Bi₄Y₅P (space group I4/m) | r2SCAN+rVV10 | formation energy from the elements: -1.2 eV atom⁻¹
Li3AmBr6 (space group C2) | r2SCAN+rVV10 | CBM effective mass: 12.00 m0
PaNa₂S₃ (space group C2/m) | r2SCAN shifted to the HSE06 gap | index of refraction at 589 nm for light polarized perpendicular to the ab-plane: 2.17 | RI at 589 nm (along b): 2.30 | refractive index for 589 nm light polarised parallel to the a-axis: 2.30
CaSr₂Cl₆ (space group P4₂/mnm) | r2SCAN+rVV10 | valence-band hole effective mass within the ab plane: 2.6 m0 | hole mass parallel to the c-axis: 3.0 m0
Sn₆Nb₆Zr (space group P6/mmm) | DFT-r2SCAN | Zr-4d N(EF) per eV per Zr atom: 0.50 | Nb-4d N(EF) per eV per Nb atom: 0.64 | Sn-5s N(EF) per eV per Sn atom: 0.008 | Sn-5p N(EF) per eV per Sn atom: 0.070
RuCuLiF₆ (space group Pc) | DFT-r2SCAN | mean atoms-in-molecules (AIM) basin volume for Li: 3.0 Å3 | mean atoms-in-molecules (AIM) basin volume for Cu: 9.4 Å3 | mean atoms-in-molecules (AIM) basin volume for Ru: 11.9 Å3 | mean atoms-in-molecules (AIM) basin volume for F: 12.8 Å3
Cu₂Ca₂Si₃ (space group Cmcm) | DFT-r2SCAN (remark: metallic, and in good metals electrons carry most of the heat) | electronic thermal conductivity from the Wiedemann–Franz law at 300 K: 27 W/m·K | B/G: 1.42 | longitudinal elastic wave velocity (vl): 6.43 km s⁻¹ | speed of sound (transverse waves): 3.87 km s⁻¹ | average sound velocity: 4.28 km s⁻¹ | Debye temperature: 488 K | κph,min: 1.2 W/m·K
C₂₂H₁₇P (space group P2₁) | r2SCAN+rVV10 | principal EFG component Vzz at the P site: -11.4 ×10²¹ V/m² | EFG asymmetry (P): 0.06